- triclinic Na₅H₇Se₄O₁₈ [P1̄], +1.2% (010) biaxial strain: r2SCAN d_max from Na to its first coordination shell 2.917 Å, lattice strain Δd/d_0 of the (010) planes -0.913 %
- trigonal Pb₃SiC₂ [P3m1], at a pressure of 0.5 GPa: r2SCAN cell volume per atom 20.4 Å³/atom